Calculated properties

According to r2SCAN+rVV10, Sr4SeS3 (space group P4/mmm) (at 300 K) has a lattice thermal conductivity along the a axis within a single 100 nm grain of 5.9 W/(m·K), a lattice thermal conductivity κL of an individual 100 nm crystallite along the b axis of 5.9 W/(m·K) and a κL along c in a single 100 nm grain of 3.9 W/(m·K).
At the r2SCAN + spin-orbit coupling level, holes in monoclinic K₂TeS₃ (space group P2₁/c) (remark: The holes are so heavy that they may hop rather than move in bands, which the calculation assumes) shows a thermoelectric power (TEP) at 600 K with doping of 1e+18 per cubic centimetre of 790 uV/K, a thermoelectric power (TEP) at 600 K with doping of 1e+19 per cubic centimetre of 592 uV/K, a thermoelectric power (TEP) at 600 K with doping of 1e+20 per cubic centimetre of 393 uV/K and a thermoelectric power (TEP) at 600 K with doping of 1e+21 per cubic centimetre of 194 uV/K.